Calculated properties

LaUO2Cl2 (space group P4mm) was studied in HSE, where its calculated direct band gap equals 2.32 eV. Within HSE, calcium mercury fluoride (CaHgF5) (space group C2/c) is found to have a calculated direct band gap of 1.37 eV and a calculated fundamental gap including spin–orbit effects of 1.35 eV. Within HSE, the Ba-Ga-Bi compound Ba3GaBi3 (space group Cmce) is found to have a calculated direct band gap of 0.42 eV and a calculated fundamental gap including spin–orbit effects of 0.00 eV. strontium palladium platinum oxide (SrPdPtO6) (space group P312) was studied in r²SCAN, where its calculated direct band gap equals 0.25 eV and its calculated fundamental gap including spin–orbit effects equals 0.00 eV. Within HSE, Ca5GeBi2 (space group Pnma) is found to have a calculated direct band gap of 0.59 eV, a calculated fundamental gap including spin–orbit effects of 0.40 eV and a calculated SOC-corrected minimum direct gap of 0.42 eV. barium copper molybdenum oxide (Ba2CuMoO6) (space group C2/m) was studied in HSE, where its calculated direct band gap equals 3.34 eV. zinc tin selenide (Zn2SnSe4) (space group I-42m) was studied in HSE, where its calculated direct band gap equals 1.95 eV, its calculated fundamental gap including spin–orbit effects equals 1.83 eV and its calculated SOC-corrected minimum direct gap equals 1.83 eV. Within HSE, strontium tantalum oxide (Sr3Ta2O8) (space group R-3m) is found to have a calculated direct band gap of 5.74 eV, a calculated fundamental gap including spin–orbit effects of 5.74 eV and a calculated SOC-corrected minimum direct gap of 5.74 eV. Within r²SCAN, Rb3IO4 (space group Imm2) is found to have a calculated direct band gap of 2.71 eV and a calculated fundamental gap including spin–orbit effects of 2.71 eV. Within HSE, yttrium scandate (space group Ibca) is found to have a calculated direct band gap of 5.63 eV and a calculated fundamental gap including spin–orbit effects of 5.61 eV. In experiments on YScO3 (phase not stated), the band gap is 5.8 eV (film, co-sputtered on Ge). strontium indium tungsten oxide (Sr2InWO6) (space group P2_1/c) was studied in HSE, where its calculated direct band gap equals 1.56 eV. Within HSE, Ba2CaBi2 (space group P-3m1) is found to have a calculated direct band gap of 0.44 eV, a calculated fundamental gap including spin–orbit effects of 0.27 eV and a calculated SOC-corrected minimum direct gap of 0.27 eV. CdSiN2 (space group Pna2_1) was studied in GW (G₀W₀@r2SCAN), where its calculated direct band gap equals 3.58 eV, its spectral weight of the quasiparticle peak at the VBM equals 0.78, its quasiparticle residue at the bottom of the conduction band equals 0.82, its calculated fundamental gap including spin–orbit effects equals 3.02 eV and its calculated SOC-corrected minimum direct gap equals 3.58 eV. Cm2S3 (space group Pnma) was studied in HSE, where its calculated direct band gap equals 1.32 eV and its calculated fundamental gap including spin–orbit effects equals 1.22 eV. C5H8S2 (space group P2_1/c) was studied in HSE, where its calculated direct band gap equals 4.94 eV and its calculated fundamental gap including spin–orbit effects equals 4.84 eV. Within r²SCAN, Li2ZnSiSe4 (space group Pc) is found to have a calculated direct band gap of 3.25 eV.